Simulation summary

La3ScO6 (space group R-3)
functional: HSE06
theoretical minimum vertical gap between the valence and conduction bands: 5.64 eV

YBiIrSe5 (space group C2/m)
functional: r2SCAN+rVV10
theoretical minimum vertical gap between the valence and conduction bands: 0.87 eV

Li8Mn3Sn4O15 (space group C2/m)
functional: r2SCAN+U
theoretical minimum vertical gap between the valence and conduction bands: 2.19 eV

manganese orthotitanate spinel (space group Fd-3m)
functional: r2SCAN+U
theoretical minimum vertical gap between the valence and conduction bands: 2.91 eV

MnSiN2 (manganese silicon nitride) (space group I-42d)
functional: HSE06
theoretical minimum vertical gap between the valence and conduction bands: 3.82 eV

InAlO3 (space group P21/c)
functional: r2SCAN+rVV10
theoretical minimum vertical gap between the valence and conduction bands: 2.99 eV

YCuS2 (space group P21/c)
functional: r2SCAN+rVV10
theoretical minimum vertical gap between the valence and conduction bands: 1.53 eV

Sn3S5 (space group P-1)
functional: r2SCAN+rVV10
theoretical minimum vertical gap between the valence and conduction bands: 0.63 eV

CsRb5Te3 (space group Pnma)
functional: HSEsol
theoretical minimum vertical gap between the valence and conduction bands: 2.39 eV
density ρ: 3.71 g/cm3

Ni2TiSiO6 (space group Pm)
functional: r2SCAN+U
theoretical minimum vertical gap between the valence and conduction bands: 2.61 eV

ZnGaAlAs2Se (space group P3m1)
functional: HSE06
theoretical minimum vertical gap between the valence and conduction bands: 1.71 eV
density ρ: 4.70 g/cm3
formation energy with respect to competing phases: 8 meV/atom

CaCoN (space group P42/mmc)
functional: r2SCAN
theoretical minimum vertical gap between the valence and conduction bands: 0.19 eV

CdFe2S4 (space group P-3m1)
functional: HSE06
theoretical minimum vertical gap between the valence and conduction bands: 1.34 eV

Ba2SbI (space group R-3m)
functional: HSE06
theoretical minimum vertical gap between the valence and conduction bands: 1.68 eV

BaIn2Te2Se2 (space group Cccm)
functional: r2SCAN+rVV10
theoretical minimum vertical gap between the valence and conduction bands: 1.94 eV

Sr2ZnO2(SeO4) (space group P1)
functional: r2SCAN
theoretical minimum vertical gap between the valence and conduction bands: 2.38 eV

MgAl2B28 (space group P1)
functional: HSE06
theoretical minimum vertical gap between the valence and conduction bands: 1.53 eV

SrCoMnN2 (space group Pc)
functional: r2SCAN
theoretical minimum vertical gap between the valence and conduction bands: 0.48 eV

Tl2S (thallium(I) sulfide) (space group P63/mmc)
functional: HSE06
theoretical minimum vertical gap between the valence and conduction bands: 1.12 eV
expt.: Tl2S (R-3): band gap 1.0 eV (approximate)

Cs2RuH8 (space group C2/c)
functional: HSE06
theoretical minimum vertical gap between the valence and conduction bands: 4.30 eV

CaGaBr3 (space group R-3c)
functional: HSE06
theoretical minimum vertical gap between the valence and conduction bands: 4.21 eV
theoretical electronic band gap E_g with SOC included: 4.19 eV

BNO4 (space group P21)
functional: HSE06
theoretical minimum vertical gap between the valence and conduction bands: 5.75 eV

Li2Ti2VN5 (space group C2/c)
functional: r2SCAN
theoretical minimum vertical gap between the valence and conduction bands: 0.40 eV

FeCN3H6S2 (space group P21/c)
functional: HSE06
theoretical minimum vertical gap between the valence and conduction bands: 3.05 eV

Ca3Al2As4 (space group Pnnm)
functional: HSE06
theoretical minimum vertical gap between the valence and conduction bands: 1.42 eV

Hg3(BH4)2Te2 (space group I213)
functional: HSE06
theoretical minimum vertical gap between the valence and conduction bands: 3.38 eV

TlInSiF6 (space group Fm-3m)
functional: HSE06
theoretical minimum vertical gap between the valence and conduction bands: 4.85 eV

Y2ZnNiSe5 (space group Pm)
functional: r2SCAN+rVV10
theoretical minimum vertical gap between the valence and conduction bands: 0.97 eV

Ba3YN3 (space group C2/m)
functional: r2SCAN
theoretical minimum vertical gap between the valence and conduction bands: 1.13 eV

SnO (tin monoxide) (space group Pbca)
functional: HSE06
theoretical minimum vertical gap between the valence and conduction bands: 2.46 eV
theoretical electronic band gap E_g with SOC included: 2.22 eV
expt.: SnO (P4/nmm): smallest direct gap 2.5 eV, band gap 0.7 eV

Zn2Co3ReAsS7 (space group P-43m)
functional: HSE06
theoretical minimum vertical gap between the valence and conduction bands: 1.46 eV
theoretical electronic band gap E_g with SOC included: 1.12 eV

AgZnGaSe3 (space group Cm)
functional: HSE06
theoretical minimum vertical gap between the valence and conduction bands: 1.18 eV